Computed values

[LAK on r2SCAN geometries] low-density amorphous InGaZnO4 (5.53 g/cm³), Ga atom (bonded to 4 O; 3.96 Å from the defect) at an O vacancy (charge +2; the missing O was bonded to 2 In, 1 Ga and 1 Zn; nearest metals Zn at 2.2 Å, In at 2.5 Å, In at 2.6 Å, Ga at 3.0 Å and Ga at 3.3 Å) (remark: such values missed their lab check; a learned potential made the glass; includes a lasting rearrangement of the glass): C_Q(⁷¹Ga) = -17.6 MHz